Calculated properties

When the yttrium tantalum oxide YTaO4 [P2_1/c] is calculated with r2SCAN, the maximum phonon frequency is 870 1/cm, the mean phonon frequency is 357 1/cm, the first-moment Debye temperature is 685 K, the largest phonon DOS gap is 0 1/cm, the zero-point energy correction is 66.4 meV per atom and the constant-volume specific heat (Cv, 298 K) is 0.343 J/g·K.
When the barium samarium platinum oxide BaSm2PtO5 [P4/mbm] (at 300 K) is calculated with r2SCAN, the phonon frequency at 50% of cumulative κ_lat (grain size 100 nm) is 79 1/cm and the phonon frequency at 90% of cumulative κ_lat (grain size 100 nm) is 338 1/cm.
We ran HSE06 + SOC on CB electrons in SrB2O4 [P2_1/c] and found that its thermoelectric power at 300 K and a carrier density of 1e+18 cm⁻³ is -457 μV/K, its thermoelectric power at 300 K and a carrier density of 1e+19 cm⁻³ is -266 μV/K, its thermoelectric power at 300 K and a carrier density of 1e+20 cm⁻³ is -128 μV/K and its thermoelectric power at 300 K and a carrier density of 1e+21 cm⁻³ is -55 μV/K.
We ran r2SCAN on Sr2Al6O11 [Pnnm] and found that its maximum phonon frequency is 967 1/cm, its mean phonon frequency is 446 1/cm, its first-moment Debye temperature is 855 K, its largest phonon DOS gap is 0 1/cm, its zero-point energy correction is 82.9 meV per atom and its constant-volume specific heat (Cv, 298 K) is 0.628 J/g·K.
When hole carriers in strontium magnesium chromium nitride Sr2MgCrN4 [Pmmn] is calculated with HSE06 + SOC, the thermoelectric power at 600 K and a carrier density of 1e+18 cm⁻³ is 748 μV/K, the thermoelectric power at 600 K and a carrier density of 1e+19 cm⁻³ is 550 μV/K, the thermoelectric power at 600 K and a carrier density of 1e+20 cm⁻³ is 354 μV/K and the thermoelectric power at 600 K and a carrier density of 1e+21 cm⁻³ is 174 μV/K.
When hole carriers in barium lutetium oxide Ba3Lu4O9 [R32] is calculated with r²SCAN + SOC (remark: The holes are so heavy that they may hop rather than move in bands, which the calculation assumes), the maximum power factor divided by relaxation time at 300 K is 6.2 ×10¹⁰ W/(m K² s), the maximum power factor divided by relaxation time at 600 K is 9.2 ×10¹⁰ W/(m K² s) and the maximum power factor divided by relaxation time at 900 K is 10 ×10¹⁰ W/(m K² s).
We ran r²SCAN+U on knebelite (MnFeSiO4) (at 600 K) and found that its size of cubic forces relative to harmonic forces in per cent for classical thermal motion is 20, its percentage of the inverse lifetime of heat-carrying phonons due to four-phonon collisions is 18 and its coherence contribution to lattice thermal conductivity in percent is 31.
We ran r2SCAN on B20 MnSi [P2_13] and found that its maximum phonon frequency is 447 1/cm, its mean phonon frequency is 272 1/cm, its first-moment Debye temperature is 522 K, its largest phonon DOS gap is 54 1/cm, its zero-point energy correction is 50.6 meV per atom and its constant-volume specific heat (Cv, 298 K) is 0.516 J/g·K. Experimentally, it has a Debye temperature of 660 K (B20, from elastic constants).
We ran r2SCAN on BaScS2F [P4/mmm] and found that its maximum phonon frequency is 482 1/cm, its highest longitudinal-optic mode frequency at the Brillouin zone centre is 471 1/cm, its mean phonon frequency is 197 1/cm, its first-moment Debye temperature is 378 K, its largest phonon DOS gap is 0 1/cm and its zero-point energy correction is 36.6 meV per atom.
We ran r²SCAN+rVV10 on In2SbAs [P-4m2] and found that its compressive thermal stress along a per unit temperature rise in a fixed cell at 300 K is 0.80 MPa/K, its thermal pressure coefficient along the b axis at 300 K is 0.80 MPa/K and its ∂Pc/∂T at constant strain at 300 K is 0.78 MPa/K.
When electrons in SrSnF6 [Fm-3m] is calculated with r²SCAN + SOC, the thermoelectric power at 900 K and a carrier density of 1e+18 cm⁻³ is -595 μV/K, the thermoelectric power at 900 K and a carrier density of 1e+19 cm⁻³ is -397 μV/K, the thermoelectric power at 900 K and a carrier density of 1e+20 cm⁻³ is -208 μV/K and the thermoelectric power at 900 K and a carrier density of 1e+21 cm⁻³ is -66 μV/K.
We ran HSE06 + SOC on CB electrons in MgB2C2 [Cmce] and found that its maximum PF/τ at 300 K with a Seebeck coefficient of at least 100 μV/K in magnitude is 18 ×10¹⁰ W/(m K² s).
We ran r²SCAN+U on BaMn(PO4)2 [P-3] (at 300 K) and found that its heat-carrier mean free path (median) is 11 nm, its median velocity of the phonons responsible for heat conduction is 2.9 km s⁻¹ and its median lifetime of heat-carrying phonons is 4.2 ps.
We ran r²SCAN and r²SCAN+rVV10 on AgAlP2Se6 [C2] (remark: signs depend on the cell's orientation) and found that its 52 component of the linear electro-optic tensor r is -0.05 pm/V and its 63 component of the linear electro-optic tensor r is 0.03 pm/V.
When hole carriers in indium aluminum nitride InAl3N4 [Cm] is calculated with PBEsol on HSE06 bands + SOC (remark: The mobility isn't shown to be converged with the carriers' mesh of wavevectors; The conductivity mass isn't shown to be converged with the carriers' mesh of wavevectors), the maximum phonon energy is 106 meV.
When KNaZnP2O7 [P2_1/c] is calculated with r2SCAN, the K a-axis RMS displacement at 298 K is 0.184 Å, the rms vibrational amplitude of K in the b direction at 298 K is 0.149 Å, the u_rms,∥c(K, 298 K) is 0.165 Å, the Na a-axis RMS displacement at 298 K is 0.115 Å, the rms vibrational amplitude of Na in the b direction at 298 K is 0.111 Å and the u_rms,∥c(Na, 298 K) is 0.129 Å.